## Bi2CdGa (No. 225)
HSE12s+SOC results
remark: doubtful
DOS within ~0.2 eV of EF: 0.399 states/eV per atom
⟨vF⟩: 8.186 10⁵ m/s

## Pd5Ti3 (No. 123), at 20 gigapascals
r2SCAN results
theoretical E_gap: 0.00 eV